ordered Ba0.5Sr0.5Zn [R3m, #160], neutral Ba on the Sr site, supercell size: 28 atoms
functional: SOGGA
density of states within about 0.4 eV of the Fermi level: 0.992 states/eV per atom

Ti4CN3 [P2/c, #13]
functional: r2SCAN+D3(BJ)
density of states within about 0.4 eV of the Fermi level: 0.340 states/eV per atom

Co7Ti4Ge6 [Im-3m, #229], As dopant on a Co site (6-fold site), 1/14 substitution
functional: DFT-PBEsol
density of states within about 0.4 eV of the Fermi level: 0.912 states/eV per atom
largest spin moment on one atom: 0.002 μB

hcp Ti
functional: HSEsol
density of states within about 0.4 eV of the Fermi level: 0.672 states/eV per atom